Simulation summary

formula; case; theory; remark; (+1/0) charge transition level above the VBM of monolayer MoS2 [eV]
near-interface hydrogen interstitial in a-SiO2/ML-MoS2; 0.4 Å into monolayer MoS2 from interface 1, bonded to 1 O in charge state +1 and to 1 S in charge state -1; HISS; "one site in one model; includes a wider rearrangement of the stack; its depth differs with its charge; the same calculation in HSE06 missed its lab check"; 1.68